SrSiAs₂O₈ (C2/m, #12), (100)-oriented surface, 7.9-Å-thick slab; DFT-PBEsol; workfunction: 7.33 eV
ordered TaW₀.₅Mo₀.₅P₂ (P-6m2, #187), (11-20)-oriented surface, 4.9-Å-thick slab; hybrid DFT (HSE06); workfunction: 4.63 eV
FePd₂Zn, film, in (110) orientation,, about 8 Å thick, with indium in place of the outermost zinc; vdW-DF-cx; workfunction: 4.41 eV
SrPd₄Si₄ (I4/m, #87), (100)-oriented surface, 8.3-Å-thick slab; DFT (r2SCAN); workfunction: 4.16 eV